Relaxed structures from a DFT study of Hf(NMe2)4 adsorbed on GaN(10-10), with one F on each top Ga and one H on each top N

They can include metastable forms and reference structures, such as a clean host or a free molecule. Learned potentials proposed many of the starting structures, and made any amorphous part.

A slab (C8F12Ga48H36HfN52), relaxed in r2SCAN+rVV10 with the first 60 atoms held:
157
Lattice="10.8451 0 0 -4.9375 9.0948 0 0 0 36" pbc="T T F"
F 1.775 0.061 5
F 4.566 1.577 5.001
F 7.358 3.093 5.001
F -0.695 4.609 5
F 2.098 6.124 5
F 4.889 7.641 5
H 8.356 1.256 5.646
H 0.303 2.772 5.646
H 3.095 4.287 5.646
H 5.887 5.803 5.646
H -2.166 7.319 5.646
H 0.626 8.835 5.646
Ga 1.409 0.735 6.594
N 8.537 0.923 6.599
Ga 4.201 2.25 6.594
N 0.484 2.439 6.599
Ga 6.993 3.766 6.594
N 3.276 3.954 6.599
Ga -1.06 5.282 6.594
N 6.068 5.47 6.599
Ga 1.732 6.798 6.594
N -1.985 6.986 6.599
Ga 4.524 8.314 6.594
N 0.807 8.502 6.599
Ga 6.811 0.772 7.478
N 3.098 0.953 7.52
Ga -1.242 2.288 7.478
N 5.89 2.469 7.52
Ga 1.55 3.803 7.478
N -2.163 3.984 7.52
Ga 4.343 5.319 7.478
N 0.629 5.5 7.52
Ga -3.711 6.835 7.478
N 3.421 7.016 7.52
Ga -0.918 8.351 7.478
N -4.632 8.532 7.52
Ga 0 0 9.345
N 7.122 0.199 9.311
Ga 2.792 1.516 9.345
N -0.931 1.714 9.311
Ga 5.585 3.031 9.345
N 1.862 3.23 9.311
Ga -2.469 4.547 9.345
N 4.654 4.746 9.312
Ga 0.324 6.063 9.345
N -3.399 6.262 9.311
Ga 3.116 7.579 9.345
N -0.607 7.777 9.311
Ga 5.423 0 10.237
Ga 8.214 1.516 10.238
Ga 0.162 3.032 10.237
Ga 2.954 4.548 10.237
Ga 5.746 6.063 10.238
Ga -2.307 7.579 10.237
N 1.7 0.198 10.264
N 4.492 1.714 10.264
N 7.284 3.23 10.265
N -0.769 4.745 10.264
N 2.023 6.261 10.264
N 4.816 7.777 10.264
Ga 1.404 0.759 12.088
N 8.51 0.949 12.065
Ga 4.198 2.275 12.091
N 0.47 2.476 12.07
Ga 6.976 3.794 12.095
N 3.267 3.99 12.067
Ga -1.073 5.309 12.093
N 6.06 5.512 12.086
Ga 1.71 6.829 12.089
N -2.001 7.018 12.082
Ga 4.509 8.33 12.086
N 0.761 8.529 12.089
Ga 6.8 0.76 12.976
N 3.114 0.951 12.989
Ga 9.599 2.281 12.966
N 5.889 2.482 13.034
Ga 1.56 3.813 12.975
N 8.672 3.993 13.003
Ga 4.356 5.303 12.989
N 0.623 5.524 13.018
Ga -3.678 6.822 13.028
N 3.415 7.01 13.005
N 6.217 8.52 12.978
Ga -0.936 8.315 13.061
Ga 10.836 0.003 14.782
N 7.093 0.186 14.796
Ga 2.822 1.54 14.795
N 9.907 1.679 14.774
N 1.91 3.234 14.782
Ga -2.461 4.559 14.844
N 4.665 4.738 14.836
Ga 3.081 7.594 14.821
Ga 5.609 3.045 14.885
Ga 0.274 6.09 14.858
N -3.376 6.276 14.89
N -0.707 7.76 14.944
N 1.695 0.252 15.621
Ga 0.211 2.954 15.644
N -0.699 4.615 15.605
Ga 8.221 1.483 15.69
N 4.517 1.688 15.732
N 7.335 3.196 15.743
Ga 2.952 4.54 15.73
Ga 5.746 6.061 15.689
N 2.022 6.239 15.721
N 4.817 7.741 15.659
Ga 0.475 9.063 15.739
Ga -2.444 7.583 16.082
H 1.475 0.654 16.535
H -0.857 4.891 16.577
H 4.637 8.109 16.597
H 4.324 2.008 16.686
H 1.862 6.572 16.677
H 7.342 3.471 16.76
F 8.595 0.674 17.235
F 0.571 2.447 17.313
F -1.605 6.2 17.313
F 3.362 3.977 17.367
F 6.188 5.654 17.424
F 0.884 8.468 17.37
H 0.229 0.306 17.823
N -3.151 7.903 18.04
H 2.709 0.741 18.23
H 5.587 7.754 18.233
H 5.565 3.547 18.31
H 6.446 1.998 18.381
C -4.463 8.485 18.368
H -1.119 8.451 18.412
C -2.129 8.808 18.616
N 7.645 3.724 18.681
H 0.162 6.638 18.73
C 6.376 3.013 18.808
H 8.69 1.899 18.964
Hf -2.942 5.808 19.005
H -1.168 3.344 19.178
C 8.685 2.922 19.346
H -4.476 8.762 19.426
H 4.943 5.276 19.578
H 0.757 5.279 19.708
C 0.126 6.183 19.718
H -2.249 8.879 19.703
H 6.085 2.879 19.862
N -1.234 5.868 20.11
H 8.517 2.865 20.433
C 5.17 5.911 20.436
H 4.548 6.818 20.355
H 0.589 6.889 20.422
N 6.582 6.244 20.499
H 4.845 5.378 21.34
H -0.592 4.418 21.508
C -1.232 5.31 21.454
C 6.841 7.112 21.629
H 6.232 8.029 21.583
H -2.954 7.405 21.666
H -2.238 5.02 21.763
H -0.845 6.035 22.185
H 6.593 6.617 22.58

A slab (C8F12Ga48H36HfN52), relaxed in r2SCAN+rVV10 with the first 60 atoms held:
157
Lattice="10.8451 0 0 -4.9375 9.0948 0 0 0 36" pbc="T T F"
F 1.775 0.061 5
F 4.566 1.577 5.001
F 7.358 3.093 5.001
F -0.695 4.609 5
F 2.098 6.124 5
F 4.889 7.641 5
H 8.356 1.256 5.646
H 0.303 2.772 5.646
H 3.095 4.287 5.646
H 5.887 5.803 5.646
H -2.166 7.319 5.646
H 0.626 8.835 5.646
Ga 1.409 0.735 6.594
N 8.537 0.923 6.599
Ga 4.201 2.25 6.594
N 0.484 2.439 6.599
Ga 6.993 3.766 6.594
N 3.276 3.954 6.599
Ga -1.06 5.282 6.594
N 6.068 5.47 6.599
Ga 1.732 6.798 6.594
N -1.985 6.986 6.599
Ga 4.524 8.314 6.594
N 0.807 8.502 6.599
Ga 6.811 0.772 7.478
N 3.098 0.953 7.52
Ga -1.242 2.288 7.478
N 5.89 2.469 7.52
Ga 1.55 3.803 7.478
N -2.163 3.984 7.52
Ga 4.343 5.319 7.478
N 0.629 5.5 7.52
Ga -3.711 6.835 7.478
N 3.421 7.016 7.52
Ga -0.918 8.351 7.478
N -4.632 8.532 7.52
Ga 0 0 9.345
N 7.122 0.199 9.311
Ga 2.792 1.516 9.345
N -0.931 1.714 9.311
Ga 5.585 3.031 9.345
N 1.862 3.23 9.311
Ga -2.469 4.547 9.345
N 4.654 4.746 9.312
Ga 0.324 6.063 9.345
N -3.399 6.262 9.311
Ga 3.116 7.579 9.345
N -0.607 7.777 9.311
Ga 5.423 0 10.237
Ga 8.214 1.516 10.238
Ga 0.162 3.032 10.237
Ga 2.954 4.548 10.237
Ga 5.746 6.063 10.238
Ga -2.307 7.579 10.237
N 1.7 0.198 10.264
N 4.492 1.714 10.264
N 7.284 3.23 10.265
N -0.769 4.745 10.264
N 2.023 6.261 10.264
N 4.816 7.777 10.264
Ga 1.397 0.76 12.095
N 8.515 0.954 12.074
Ga 4.189 2.275 12.1
N 0.47 2.472 12.072
Ga 6.98 3.78 12.101
N 3.261 3.99 12.075
Ga -1.07 5.306 12.091
N 6.048 5.498 12.07
Ga 1.725 6.825 12.092
N -1.999 7.021 12.07
Ga 4.508 8.338 12.094
N 0.788 8.534 12.073
Ga 6.808 0.773 12.995
N 3.093 0.955 13.03
Ga 9.606 2.281 12.986
N 5.871 2.475 13.019
Ga 1.563 3.791 12.986
N -2.154 3.994 12.99
Ga 4.355 5.301 12.998
N 0.635 5.506 13.012
Ga 7.141 6.818 12.968
N 3.422 7.015 13.023
Ga -0.912 8.342 12.985
N -4.632 8.532 13.012
Ga -0.013 0.023 14.836
N 7.108 0.193 14.818
N -0.919 1.708 14.813
N 1.881 3.231 14.822
Ga 8.332 4.504 14.85
N 4.669 4.747 14.847
Ga 0.317 6.078 14.833
N 7.442 6.247 14.797
Ga 3.095 7.611 14.844
N -0.615 7.771 14.829
Ga 2.793 1.531 14.863
Ga 5.649 3.051 14.901
N 1.716 0.151 15.729
Ga 8.185 1.568 15.723
N 4.507 1.692 15.741
Ga 0.168 3.023 15.696
N 7.311 3.22 15.736
Ga 2.968 4.536 15.741
N -0.752 4.718 15.675
Ga 5.755 6.077 15.683
N 2.035 6.238 15.728
Ga -2.315 7.547 15.682
N 4.822 7.761 15.704
Ga 0.493 9.087 15.737
H -0.917 5.005 16.64
H 1.532 0.386 16.711
H 4.344 2.003 16.702
H 1.85 6.563 16.681
H 4.659 8.1 16.657
F 8.559 0.779 17.293
F -2.059 6.659 17.291
F 0.509 2.568 17.379
F 3.376 4.007 17.392
F 0.726 8.406 17.369
F 6.137 5.907 17.491
H 7.772 3.799 17.689
H 2.259 1.184 18.384
H 5.553 3.786 18.497
H -1.562 8.904 18.639
H -0.12 0.864 18.7
H 6.416 2.236 18.699
N 7.66 3.957 18.698
H -0.248 5.489 18.713
N -3.602 8.429 18.915
C 2.445 0.275 18.979
C 6.376 3.288 19.006
H -1.129 3.536 19.011
Hf -3.336 6.376 19.161
H 5.153 8.402 19.224
H 8.642 2.163 19.282
H 4.481 6.21 19.316
C -4.842 9.082 19.316
C 8.745 3.244 19.404
H 0.43 6.888 19.546
C -0.217 6.009 19.674
H 2.616 0.637 20.006
H 6.199 3.333 20.081
N -1.542 6.395 20.1
H 0.132 0.322 20.367
H 0.267 5.332 20.393
C 4.706 5.974 20.359
H 8.707 3.5 20.464
H 4.255 4.992 20.568
N 6.137 5.958 20.603
H 4.195 6.715 20.99
H -0.8 8.03 21.216
C -1.489 7.181 21.321
H -2.475 7.589 21.57
C 6.414 5.534 21.96
H 7.487 5.446 22.133
H 5.961 4.553 22.169
H -1.152 6.582 22.18
H 6.005 6.239 22.7

A slab (C8F12Ga48H36HfN52), relaxed in r2SCAN+rVV10 with the first 60 atoms held:
157
Lattice="10.8451 0 0 -4.9375 9.0948 0 0 0 36" pbc="T T F"
F 1.775 0.061 5
F 4.566 1.577 5.001
F 7.358 3.093 5.001
F -0.695 4.609 5
F 2.098 6.124 5
F 4.889 7.641 5
H 8.356 1.256 5.646
H 0.303 2.772 5.646
H 3.095 4.287 5.646
H 5.887 5.803 5.646
H -2.166 7.319 5.646
H 0.626 8.835 5.646
Ga 1.409 0.735 6.594
N 8.537 0.923 6.599
Ga 4.201 2.25 6.594
N 0.484 2.439 6.599
Ga 6.993 3.766 6.594
N 3.276 3.954 6.599
Ga -1.06 5.282 6.594
N 6.068 5.47 6.599
Ga 1.732 6.798 6.594
N -1.985 6.986 6.599
Ga 4.524 8.314 6.594
N 0.807 8.502 6.599
Ga 6.811 0.772 7.478
N 3.098 0.953 7.52
Ga -1.242 2.288 7.478
N 5.89 2.469 7.52
Ga 1.55 3.803 7.478
N -2.163 3.984 7.52
Ga 4.343 5.319 7.478
N 0.629 5.5 7.52
Ga -3.711 6.835 7.478
N 3.421 7.016 7.52
Ga -0.918 8.351 7.478
N -4.632 8.532 7.52
Ga 0 0 9.345
N 7.122 0.199 9.311
Ga 2.792 1.516 9.345
N -0.931 1.714 9.311
Ga 5.585 3.031 9.345
N 1.862 3.23 9.311
Ga -2.469 4.547 9.345
N 4.654 4.746 9.312
Ga 0.324 6.063 9.345
N -3.399 6.262 9.311
Ga 3.116 7.579 9.345
N -0.607 7.777 9.311
Ga 5.423 0 10.237
Ga 8.214 1.516 10.238
Ga 0.162 3.032 10.237
Ga 2.954 4.548 10.237
Ga 5.746 6.063 10.238
Ga -2.307 7.579 10.237
N 1.7 0.198 10.264
N 4.492 1.714 10.264
N 7.284 3.23 10.265
N -0.769 4.745 10.264
N 2.023 6.261 10.264
N 4.816 7.777 10.264
Ga 1.397 0.756 12.1
N 8.522 0.954 12.07
Ga 4.187 2.274 12.095
N 0.463 2.469 12.07
Ga 6.981 3.793 12.095
N 3.256 3.985 12.07
Ga -1.078 5.305 12.092
N 6.054 5.506 12.075
Ga 1.718 6.82 12.091
N -2 7.022 12.076
Ga 4.52 8.333 12.101
N 0.786 8.534 12.072
Ga 6.821 0.757 12.974
N 3.1 0.958 13.031
Ga -1.232 2.268 12.992
N 5.89 2.469 13.012
Ga 1.553 3.786 12.979
N -2.162 3.985 13.02
Ga 4.347 5.314 12.986
N 0.622 5.5 13.013
Ga -3.709 6.839 12.995
N 3.408 7.015 12.993
Ga -0.911 8.341 12.99
N -4.627 8.55 13.018
N 7.139 0.192 14.808
N 9.909 1.702 14.836
Ga 5.569 3.057 14.836
N 1.849 3.213 14.808
Ga -2.483 4.584 14.841
N 4.651 4.737 14.813
Ga 0.316 6.074 14.835
N -3.387 6.273 14.821
N -0.59 7.782 14.839
Ga 2.783 1.525 14.866
Ga 3.179 7.591 14.852
Ga 5.858 9.053 14.898
N 1.713 0.172 15.739
Ga 8.204 1.527 15.673
N 4.525 1.676 15.729
Ga 0.168 3.009 15.733
N 7.293 3.221 15.693
Ga 2.954 4.533 15.687
N -0.753 4.717 15.728
Ga 5.718 6.117 15.729
N 2.038 6.233 15.684
Ga -2.303 7.57 15.736
N 4.811 7.754 15.743
Ga 0.521 9.088 15.698
H 1.539 0.485 16.698
H 4.446 1.96 16.715
H 7.104 3.532 16.651
H -0.928 5.048 16.682
H 1.889 6.521 16.651
F 3.122 3.913 17.341
F 6.164 5.35 17.293
F 1.123 8.43 17.348
F 0.409 2.34 17.369
F -1.851 6.989 17.364
F 8.179 1.17 17.482
H 3.957 7.901 17.612
H 3.855 0.068 18.398
H 3.211 1.73 18.41
H 4.333 5.835 18.628
N 3.822 7.9 18.632
H 10.336 0.205 18.719
H 2.587 6.177 18.699
N 5.289 1.564 18.847
H 4.634 3.576 18.829
C 3.927 1.044 18.889
H 5.913 7.6 18.881
C 3.571 6.503 19.034
H 9.596 2.242 19.099
C 5.14 8.331 19.146
Hf 6.965 0.347 19.174
H -0.229 7.338 19.199
H 6.307 3.351 19.343
C 5.303 2.923 19.39
H 3.573 0.906 19.923
C 9.183 2.43 20.088
H 8.901 3.493 20.144
H 3.584 6.434 20.121
H 0.539 6.103 20.208
C 0.201 7.151 20.183
H 5.096 8.428 20.231
N 8.043 1.58 20.365
H 4.976 2.945 20.443
N 1.296 8.058 20.479
H -0.858 2.273 20.823
H -0.611 7.243 20.919
C 7.479 1.898 21.668
H 7.237 2.968 21.738
H 6.556 1.341 21.849
H 2.153 6.672 21.826
C 1.879 7.736 21.766
H 2.781 8.323 21.95
H 8.182 1.663 22.48
H 1.176 7.929 22.59

A slab (C8F12Ga48H36HfN52), relaxed in r2SCAN+rVV10 with the first 60 atoms held:
157
Lattice="10.8451 0 0 -4.9375 9.0948 0 0 0 36" pbc="T T F"
F 1.775 0.061 5
F 4.566 1.577 5.001
F 7.358 3.093 5.001
F -0.695 4.609 5
F 2.098 6.124 5
F 4.889 7.641 5
H 8.356 1.256 5.646
H 0.303 2.772 5.646
H 3.095 4.287 5.646
H 5.887 5.803 5.646
H -2.166 7.319 5.646
H 0.626 8.835 5.646
Ga 1.409 0.735 6.594
N 8.537 0.923 6.599
Ga 4.201 2.25 6.594
N 0.484 2.439 6.599
Ga 6.993 3.766 6.594
N 3.276 3.954 6.599
Ga -1.06 5.282 6.594
N 6.068 5.47 6.599
Ga 1.732 6.798 6.594
N -1.985 6.986 6.599
Ga 4.524 8.314 6.594
N 0.807 8.502 6.599
Ga 6.811 0.772 7.478
N 3.098 0.953 7.52
Ga -1.242 2.288 7.478
N 5.89 2.469 7.52
Ga 1.55 3.803 7.478
N -2.163 3.984 7.52
Ga 4.343 5.319 7.478
N 0.629 5.5 7.52
Ga -3.711 6.835 7.478
N 3.421 7.016 7.52
Ga -0.918 8.351 7.478
N -4.632 8.532 7.52
Ga 0 0 9.345
N 7.122 0.199 9.311
Ga 2.792 1.516 9.345
N -0.931 1.714 9.311
Ga 5.585 3.031 9.345
N 1.862 3.23 9.311
Ga -2.469 4.547 9.345
N 4.654 4.746 9.312
Ga 0.324 6.063 9.345
N -3.399 6.262 9.311
Ga 3.116 7.579 9.345
N -0.607 7.777 9.311
Ga 5.423 0 10.237
Ga 8.214 1.516 10.238
Ga 0.162 3.032 10.237
Ga 2.954 4.548 10.237
Ga 5.746 6.063 10.238
Ga -2.307 7.579 10.237
N 1.7 0.198 10.264
N 4.492 1.714 10.264
N 7.284 3.23 10.265
N -0.769 4.745 10.264
N 2.023 6.261 10.264
N 4.816 7.777 10.264
Ga 1.405 0.753 12.101
N 8.515 0.954 12.07
Ga 4.188 2.273 12.1
N 0.472 2.471 12.069
Ga 6.979 3.791 12.096
N 3.255 3.986 12.075
Ga -1.072 5.309 12.094
N 6.047 5.5 12.072
Ga 1.714 6.819 12.092
N -1.999 7.022 12.074
Ga 4.51 8.335 12.091
N 0.791 8.536 12.073
Ga 6.816 0.762 12.986
N 3.103 0.973 13.018
Ga -1.231 2.273 12.968
N 5.891 2.474 13.031
Ga 1.56 3.783 12.997
N -2.163 3.985 13.012
Ga 4.346 5.302 12.986
N 0.629 5.499 13.022
Ga -3.706 6.83 12.986
N 3.413 7.015 13.013
Ga -0.917 8.354 12.994
N 6.2 8.53 12.99
Ga 0.061 0.014 14.849
N 7.133 0.203 14.83
N -0.916 1.71 14.797
N 1.854 3.219 14.845
Ga -2.481 4.572 14.836
N 4.643 4.731 14.822
Ga 0.308 6.099 14.843
N 7.445 6.25 14.813
Ga 3.107 7.593 14.833
N -0.594 7.788 14.817
Ga 2.741 1.473 14.9
Ga 5.572 3.039 14.864
N 1.694 0.172 15.735
Ga 8.247 1.506 15.685
N 4.503 1.689 15.741
Ga 0.147 3.033 15.679
N 7.315 3.191 15.73
Ga 2.956 4.53 15.741
N -0.758 4.732 15.703
Ga 5.75 6.054 15.696
N 2.037 6.239 15.728
Ga -2.334 7.633 15.722
N 4.83 7.749 15.676
Ga 0.488 9.085 15.738
H 4.679 8.044 16.642
H 4.33 1.997 16.702
H 7.219 3.474 16.711
H -0.953 5.052 16.657
H 1.865 6.571 16.682
F 8.853 0.814 17.296
F -1.874 6.892 17.292
F 3.179 3.898 17.391
F 5.946 5.519 17.378
F 0.934 8.519 17.369
F 0.09 2.619 17.486
H 0.952 0.101 17.686
H 6.16 3.31 18.389
H 2.188 1.941 18.495
H 6.708 1.627 18.648
N 0.883 0.278 18.696
H 3.005 0.365 18.698
H 7.723 5.133 18.695
H 3.884 7.769 18.741
N 8.217 3.081 18.912
C 2.148 0.98 19.004
C 6.825 2.662 18.984
H 6.006 7.425 19.003
Hf 9.795 1.741 19.161
H -1.467 4.822 19.211
H 0.745 4.19 19.27
C 8.346 4.477 19.309
H -3.1 7.562 19.272
C -4.058 8.072 19.398
H 2.354 7.982 19.593
C 3.446 8.035 19.706
H 6.433 2.719 20.012
N 8.801 0.26 20.119
H 2.209 1.153 20.078
C 0.831 3.883 20.314
H 8.051 4.632 20.362
H 3.75 7.261 20.426
H 1.902 3.723 20.512
H -4.249 8.241 20.459
N 0.062 2.68 20.58
H 0.5 4.723 20.942
H 7.04 0.553 21.253
C 8.13 0.662 21.345
H 8.335 1.712 21.58
C 0.277 2.235 21.942
H -0.233 1.29 22.132
H 1.348 2.083 22.145
H 8.454 0.06 22.206
H -0.084 2.972 22.675
